Calculated properties

Compound	Symmetry	Method	Remark	Enthalpy of formation [eV atom⁻¹]
ordered Ta0.25Nb0.75P	Cm	SevenNet-l3i5 (machine-learned potential)	-	-1.0
Fe2Cu4AlIn7	C2	DFT-PBEsol	-	0.1
SnIrBaGe	P4/nmm	OFR2	doubtful: it includes the strain energy of another functional's geometry	-0.6
GaAlAgPd6	Fmm2	optB88-vdW	doubtful: it includes the strain energy of another functional's geometry	-0.4